Calculated properties

Fe(SCN)2 (C2/m) by Meep, on r2SCAN with the gap of HSE06 => 248 nm extinction ratio as a wire-grid polarizer 7.3 dB, wire-grid transmission for the passed polarisation at 248 nm 75 %
Ba2AuCd5 (Amm2) by Meep, on r2SCAN => 248 nm extinction ratio as a wire-grid polarizer 12.9 dB, wire-grid transmission for the passed polarisation at 248 nm 39 %